crystal	symmetry	system	observed	theory	remark	formation energy [eV per atom]
In₃BP₂As₂	Pmm2	-	-	PBEsol+D3(BJ)	doubtful: it includes the strain energy of another functional's geometry	0.04
CoGe₃	P4₂/mnm	-	-	DFT (PBE)	-	0.10
KCuO	F-43m	-	-	DFT (PBE)	-	-0.12
Ti₃W₂Al₁₁	P4mm	-	-	DFT (PBEsol)	-	-0.29
Ge₄S₂SeTe	Pm	-	-	DFT-LDA	-	-0.23
Sn2GeSi	Pmm2	-	-	DFT-LDA	doubtful: it includes the strain energy of another functional's geometry	0.11
CrW₃C₂N₂	Fmm2	-	-	DFT (PBEsol)	-	-0.37
BaCdC₂O₆	R-3m	-	-	LAK	-	-2.04
NaLiTa2S6	Cmmm	-	-	TPSS	-	-0.89
SrCaFe2O6	P4/mmm	-	-	DFT (PBE)	-	-1.99
Sr2HfTiO6	Amm2	-	-	DFT (PBEsol)	-	-3.39
VPdTe₂S₂	P2/m	-	-	DFT (PBEsol)	-	-0.39
AlGa₄As₅	I-4	-	-	r2SCAN meta-GGA	-	-0.49
ThSi2	I41/amd	-	formation enthalpy -42 kcal/mol (Cc (tetragonal, α), 298 K)	DFT (PBEsol)	-	-0.68
Cr₃Pt	P6₃/mmc	-	-	revTPSS	-	0.05
Mg₃In₂GeO₈	Cm	-	-	DFT (PBE)	doubtful: it includes the strain energy of another functional's geometry	-2.05
Hf₃MoC₂N₂	P4mm	-	-	SCAN	doubtful: it includes the strain energy of another functional's geometry	-1.13
magnesium metaphosphate	P4₂/mnm	-	-	MACE-MPA-0 (machine-learned potential)	-	-2.07
Li₁₆Nb₂N₈O	R-3	-	-	PW91	doubtful: it includes the strain energy of another functional's geometry	-0.93
LiAgCl₂	Pmn2₁	-	-	DFT (PBEsol)	-	-1.13
GePbC₂	P-6m2	-	-	DFT-LDA	-	1.75
strontium titanate	P4/mbm	-	SrTiO3 (Pm-3m): formation enthalpy -1672.4 kJ/mol (298 K)	DFT (PBE)	-	-3.30
TaSbO5	Pm	-	-	r2SCAN meta-GGA	doubtful: it includes the strain energy of another functional's geometry	-2.25
HfTeSe₂	-	2D form	-	DFT-LDA	-	-0.90
CrRuPt₂Cd₂	R3m	-	-	RPBE	doubtful: it includes the strain energy of another functional's geometry	0.26
ZrAlInC	P-6m2	-	-	LAK	doubtful: it includes the strain energy of another functional's geometry	-0.26
MgLu₂In	Fm-3m	-	-	MACE-MPA-0 (machine-learned potential)	-	-0.27
Zn₄GeSi₃N₈	P-4	-	-	DFT-LDA	-	-0.96
GaB₂N₂P	P3m1	-	-	MACE-MPA-0 (machine-learned potential)	-	-0.29
CdSnO₂	P4/nmm	-	-	PBE+D3(BJ)	-	-1.05
TiMoCo₆	P-6m2	-	-	optB86b-vdW	-	-0.21
Cd2HgSe3	P3m1	-	-	PET-OMAD-S (machine-learned potential)	-	-0.44